Simulation summary

With r2SCAN+rVV10, we obtain for interstitial H at the coincidence interface of Pnma NiSi(010) with two sheets of graphene (area per solute 1.13 nm², commensurate at 4:21 surface cells, twist angle of 12.6°, in-plane strains of 2.4% and 1% in the graphene) (remark: not checked against measurements; an idealized interface, with no sites tried inside the graphene) a free-surface segregation energy from an interstitial site in bulk NiSi (negative if bound) (solute on the graphene fracture surface) of 0.36 eV.